Computed values

the study of doping limits (r²SCAN+rVV10, against HSE06's band edges) predicts that ordered SiSe0.5S1.5 (space group #14) has a n-type doping limit below the conduction-band bottom of -0.04 eV. the study of doping limits (r²SCAN, against HSE06's band edges) gives Bi24V2O41 (space group #16) a n-type doping limit below the conduction-band bottom of 0.59 eV and a p-type doping limit above the valence-band top of 1.68 eV.